Calculated properties

TaMo3W4B4 in Amm2 by DFT-PBEsol (remark: doubtful: the cell and its end members may not have kept one structure) → mixing energy relative to TaWB and MoWB in the P4/mbm structure -2.683 meV/atom